CrO12Te2W (Pmm2) | PBE (remark: doubtful) | density 5.204 g/cm³ | mean distance to the nearest neighbour 1.830 Å | lattice constant a 5.309 Å | lattice constant b 10.59 Å | lattice constant c 3.877 Å | mean distance from W to its 5 nearest neighbours 1.880 Å
CrMoO6 (P4cc) | LDA (remark: doubtful: it includes the strain energy of another functional's geometry) | energy of formation -2.03 eV per atom
Ni2In3 (P-3m1), (0001) surface, 15.8 Å film | PBEsol | surface energy 1.26 J/m²
TiTa3O8 (P2/m) | r2SCAN | net moment 0.08 μB per atom
O6Sr2TiZr (P4/m) | MACE-MPA-0+D3(BJ) (machine-learned potential) | volume 13.1 Å³ per atom
Ag3Li (I4/mmm), (100) slab, thickness t = 7.9 Å | PBE+D4 | work function 3.83 eV
InSc2AlO6 (R3) | MACE-MPA-0 (machine-learned potential) | energy of formation -3.02 eV per atom
AlAsGa4P4 (Imm2) | PET-OMat-S (machine-learned potential) | elastic Debye temperature 411.1 K